DFT results

HSE run on Ca2Ru2Zn (Immm) finished: heat of formation = -0.10 eV per atom
RPA@r2SCAN run on AuPbSb (F-43m) finished: heat of formation = 0.01 eV per atom
PET-OMat-S (machine-learned potential) run on FeAs (iron arsenide) (P6_3/mmc) (remark: not the ground state) finished: heat of formation = -0.14 eV per atom [expt.: FeAs (westerveldite, Pnma): formation enthalpy = -43.51 kJ/mol (298.15 K)]
GGA-PBEsol run on Cu6GeNi (P-6m2) finished: heat of formation = -0.01 eV per atom
SG4 run on AlCl4F4Rb2Sc (I4/mmm) finished: heat of formation = -2.66 eV per atom
MACE-MPA-0+D3(BJ) (machine-learned potential) run on Bi4P2Se3 (P-3m1) finished: heat of formation = -0.19 eV per atom
r²SCAN run on Mn3O4Sr (P4/mmm) finished: heat of formation = -2.06 eV per atom
GGA-PBEsol run on alpha-boron suboxide finished: heat of formation = -0.72 eV per atom
r²SCAN run on Cu4HfPd4Ti2Zn4Zr (I-42m) finished: heat of formation = -0.40 eV per atom
LDA run on GePd2S6 (C2/m) (remark: doubtful: it includes the strain energy of another functional's geometry) finished: heat of formation = -0.46 eV per atom
r²SCAN run on MgZn3Te4 (P-43m) finished: heat of formation = -0.67 eV per atom
RPA@r2SCAN run on Pt2SSe (P-4m2) finished: heat of formation = -0.40 eV per atom
PET-OMAD-S (machine-learned potential) run on Ge3Pb5Sn8 (Pm) finished: heat of formation = 0.14 eV per atom
WC run on Cs2RhF5 (P4/mmm) (remark: doubtful: it includes the strain energy of another functional's geometry) finished: heat of formation = -2.40 eV per atom
BEEF-vdW run on Tl4Sb3PS4 (Cm) (remark: doubtful: it includes the strain energy of another functional's geometry) finished: heat of formation = -0.17 eV per atom
PET-OMat-S (machine-learned potential) run on CLiTi2 (R-3m) finished: heat of formation = -0.38 eV per atom